Calculated properties

an adlayer of Me-amd on Co(0001), 1.33 nm² cell, Me-amd: N,N'-dimethylacetamidinate; RPBE//rev-vdW-DF2 (remark: not checked against measurements); integral formation energy per adsorbate at 0.8 nm⁻² coverage, vs. CH4(g), NH3(g) and H2(g): 5.39 eV; integral formation energy per adsorbate at 1.5 nm⁻² coverage, vs. CH4(g), NH3(g) and H2(g): 5.55 eV; integral formation energy per adsorbate at 2.3 nm⁻² coverage, vs. CH4(g), NH3(g) and H2(g): 5.69 eV; integral formation energy per adsorbate at 3.0 nm⁻² coverage, vs. CH4(g), NH3(g) and H2(g): 5.71 eV; integral formation energy per adsorbate at 3.8 nm⁻² coverage, vs. CH4(g), NH3(g) and H2(g): 6.22 eV
reaction Al(N(CH3)2)2(EtCp)* → Al(N(CH3)2)2* + (EtCp)* on Al/Co-terminated CoAl(110); rev-vdW-DF2; r(Al···C) of the scissile bond in the transition structure: 2.95 Å; ν‡ (magnitude of the imaginary frequency, fixed slab): 116 cm⁻¹; net Bader charge of the adsorbate at the transition state: -0.33 e; ZPE correction to Ea,fwd: -0.04 eV
the product complex of the gas-phase reaction MoO2Br2 + Si(OSiH3)3 → MoOBr2 + Si(O)(OSiH3)3, doublet; second reactant: a molecular model of an E′ centre, which is a threefold Si with an unpaired electron; surface modeled: silica; ωB97X-D3(BJ); S − S(separated reactants) at 298 K and 1 bar: -221.4 J/(mol K); Mo–O bond length (additional bond between the reactants): 2.19 Å; Mo-O Mayer bond order (extra bond between the reactants): 0.30; q_Hirshfeld (first reactant fragment): -0.28 e; total spin population on the atoms of the first reactant: 0.98
amorphous HfO2 with 6.7 OH per nm², reaction O-[C4H12NSi]* + HfCp2Cl2 → O-Hf(C5H5)2Cl* + [C4H12NSi]Cl (HfCp2Cl2 = dichlorobis(cyclopentadienyl)hafnium) at a full inhibitor layer of bis(dimethylamino)dimethylsilane (bound by SiMe2(NMe2)2 + H* → SiC4H12N* + C2H7N; 1.7 per nm²), less one molecule per cell,, 1.19 nm² cell, gas at 10 Pa; transition-state theory on optB88-vdW//r2SCAN+rVV10 (remark: not checked against measurements; an unconfirmed saddle; one patch of a glass that a learned potential made; with estimated vibrations); log10(net TOF / s⁻¹) at 150 °C, without competing reactions: -16.8; log10(net TOF / s⁻¹) at 250 °C, without competing reactions: -11.2; log10(net TOF / s⁻¹) at 350 °C, without competing reactions: -9.0
rutile TiO2 with 1 Mg for Ti and 1 O vacancy in 8 formula units, lowest arrangement found, (110) film clamped to the lattice of IrO2, space group Cm; PBEsol (remark: not checked against measurements; for one orientation of the dopants; its symmetry isn't settled; a negative frequency is imaginary); lowest zone-center optical phonon frequency of the 23-atom cell without LO-TO splitting: -10 cm⁻¹; highest optic-mode wavenumber at the Brillouin-zone centre (cell of 23 atoms, LO–TO splitting omitted): 854 cm⁻¹
gas-phase ion-pair formation e⁻ + SnH3(SiMe3) → SnH3⁻ + SiMe3⁺ + e⁻; B2GP-PLYP-D3(BJ)//ωB97X-D3(BJ) (remark: not checked against measurements); reaction threshold energy from thermochemistry at 0 K: 7.34 eV
clean Mo(110), reaction MoO2Cl2 → MoO2Cl2* (between the inhibitors) at a full inhibitor layer of butylamine (bound by BuNH2 → C4H10N* + ½ H2; 5.9 per nm²), surface cell area 1.54 nm²; r2SCAN+rVV10 (remark: not checked against measurements; the adsorbed precursor is ionized, so this holds only at about one per cell; the inhibitors move aside, over an unknown barrier; the top may be a constrained point on the way into the layer); ETS − EIS, with the adsorbed state as initial state (IS): 1.97 eV
4H-SiC (P63mc), F on C's site next to P on C's site, 4H polytype, charge 0, on the C site with 4 Si at 1.89 Å; r2SCAN (remark: such values missed their lab check; the frozen core may make Si's shifts 10 to 20% too large); initial-state Si 2p core-level binding energy shift relative to the pristine crystal for an atom 3.6 Å from the defect center: 0.05 eV
the gas-phase dissociation IrCp(C2H4) → Ir(C2H4) + Cp; ωB97M-V//ωB97X-D3(BJ) (remark: not checked against measurements); bond cleavage energy at 0 K: 3.84 eV
low-density non-crystalline InGaZnO4 (mass density 4.75 g/cm³), O atom (bonded to 1 Ga and 3 Zn; 2.97 Å from the defect) at an O vacancy (charge +2; the missing O was bonded to 1 In, 1 Ga and 1 Zn; nearest metals In at 2.3 Å, Zn at 2.4 Å, Ga at 2.7 Å, Zn at 2.9 Å and Zn at 3.5 Å); HSE06 on r2SCAN geometries (remark: such values missed their lab check; a learned potential made the glass; includes a lasting rearrangement of the glass); ¹⁷O NMR quadrupolar coupling parameter C_Q: -1.70 MHz
a-SiO2 with an OH site density of 4.1 sites/nm², reaction O-H* + SiMe3Cl → O-SiMe3* + HCl (SiMe3Cl = chlorotrimethylsilane), lateral cell area 1.45 nm², under 10 Pa of gas; transition-state theory on rev-vdW-DF2//r2SCAN+rVV10 (remark: this method missed its lab check on sticking probabilities; one patch of a glass that a learned potential made; the slab has a lower form); Arrhenius activation energy at 250 °C, relative to the adsorbed state: 1.38 eV; log10 of the rate constant from the adsorbed state in s⁻¹ at 250 °C: -2.0; base-10 logarithm of the reverse rate coefficient in s⁻¹ at 250 °C: -0.5; log10 of the probability of reaction per gas-surface collision at 250 °C: -11.4
bare Cu(100), ordered monolayer of the carboxylic acid C5H10O2 (R-COOH → RCOO* + ½ H2, R = butyl), 3.94 molecules per nm², 1 per cell; r2SCAN+rVV10 on rev-vdW-DF2 geometries (remark: not checked against measurements); energy of reaction per attached molecule starting from the unfunctionalised substrate and the gas (negative if downhill): -1.49 eV; WF of the uncoated surface: 4.66 eV
transfer of one iodine atom from adsorbed Mo(NH3)I to the Mo/N-terminated β-Mo2N(001) surface to leave adsorbed Mo(NH3); optB88-vdW//rev-vdW-DF2 (remark: the same calculation in rev-vdW-DF2 missed its lab check; the top lies below the separated reactants or products); activation energy from the adsorbed reactant: -0.01 eV
m-ZrO2(-111) fluorinated to 18.0 F per nm², reaction Zr* + 4 F* + 4 H2(g) → Zr vacancy + ZrH4(g) + 4 HF(g) at a top Zr atom (originally bonded to already come out onto the surface, 6.4 Å from its site, and has 6 F), restructured surface, 1.33 nm² supercell; HSE06-D3(BJ)//r2SCAN+rVV10 (remark: r2SCAN+rVV10 missed its lab check on which materials etch; the surface has many rebuilt forms, and lower ones may exist; the surface is metastable, as it has a lower form); energy change of the overall reaction per etched atom: 11.40 eV
tetragonal (P42/nmc) ZrO2 with Ca on 6.25% of the cation sites and compensating vacancies on 3.12% of the O sites, stress-free, one quasi-random Zr30Ca2O62 cell; PBEsol (remark: the same calculation in r2SCAN+rVV10 missed its lab check; the tetragonal cell is distorted, and is tetragonal only on average; the cell is held, and may deform if free; functionals disagree widely); tr(ε^S)/3 (static, relative): 44.2; lowest eigenvalue of the clamped static dielectric tensor: 27.7; ε2^S (static, ε1^S ≤ ε2^S ≤ ε3^S, principal values): 40.9; highest principal static relative permittivity at constant strain: 64.0
dication [Al(C2H3O2)(H2O)5]²⁺ in water, octahedral, singlet, ligand bound by 1 carboxyl O; ligand, in any protonation state: acetate; B3LYP-D4/C-PCM with no outer waters; O-H bond distance (most positive H): 0.972 Å; vibrational ZPE: 468.3 kJ/mol; coordination number of the Al center: 6
amorphous Si2N2O (1.7 NH2/nm², 3.4 OH/nm², 3.4 NH/nm²), reaction N-H* + SiH3Me → N-SiH2Me* + H2 (SiH3Me = methylsilane), surface cell area 1.18 nm²; ωB97M-V//r2SCAN+rVV10 (remark: r2SCAN+rVV10 missed its lab check on barriers; its edge-sharing tetrahedra may be unusually reactive; one patch of a glass that a learned potential made; the slab has a lower form); ETS − EIS, with the adsorbed state as initial state (IS): 1.64 eV; ETS relative to the separated reactants: 1.20 eV
a-InGaO (In:Ga = 1:2), Ga atom (neighbours O at 1.90, 1.91, 1.98, 2.00, 2.14 and 2.33 Å; nearest metal Ga at 2.99 Å), quenched, defect-free, sample ID 2; r2SCAN ΔSCF (remark: not checked against measurements; a learned potential made the glass); EB(Ga 2p) − ⟨EB(Ga 2p, defect-free film)⟩: -0.12 eV
PdSi (Pnma), interstitial Pd; PBEsol + transition-state theory with r2SCAN vibrations (remark: the same calculation in r2SCAN missed its lab check on diffusion in compounds); base-10 logarithm of the c-axis defect diffusivity in cm²/s at 300 °C: -15.4
transition state of the gas-phase ligand exchange Al(CH3CH(CH3)O)(CH3)2 + SiH2Cl2 → Al(CH3CH(CH3)O)(CH3)Cl + SiH2ClCH3, via the spin-singlet route; ωB97X-D3(BJ); r_Al–C (breaking bond): 2.14 Å; MBO of the breaking Al–C bond: 0.49; r_Si–Cl (breaking bond): 2.35 Å; MBO of the breaking Si–Cl bond: 0.61; Al-Cl distance (forming bond): 2.23 Å; MBO(Al···Cl) for the bond being formed: 0.71
amorphous HfF4, reaction Hf(C2H5)* + 3 F* → Hf vacancy + HfF3(C2H5)(g) at a top Hf atom (originally bonded to 6 F), 1.39 nm² cell; RPBE//r2SCAN+rVV10 (remark: not checked against measurements; one site of one small amorphous model); E_des of the etch product: 0.67 eV
isolated neutral Sb–Bi atom pair, ΔE = E_pair − ΣE_atom, lowest electronic state identified; scalar-relativistic LDA (remark: not checked against measurements; lacks spin-orbit coupling, which matters here); E_int at R = 2 Å: 1.113 eV; E_int at R = 2.2 Å: -2.510 eV; E_int at R = 2.4 Å: -3.835 eV
the gas-phase dissociative ionization e⁻ + WO2(OH)(OtBu) → WO2(OH)⁺ + OtBu + 2 e⁻; ωB97M-V//ωB97X-D3(BJ) (remark: not checked against measurements); reaction threshold energy from thermochemistry at 0 K: 14.00 eV
isolated neutral Sr–Ag atom pair, lowest-lying state found, rV(r)/(Z_1Z_2) in atomic units; scalar-relativistic r2SCAN (remark: not checked against measurements); screening function φ(0.3 Å): 0.124; screening function φ(0.35 Å): 0.0985; screening function φ(0.4 Å): 0.0796; screening function φ(0.45 Å): 0.0630; screening function φ(0.5 Å): 0.0507; screening function φ(0.6 Å): 0.0345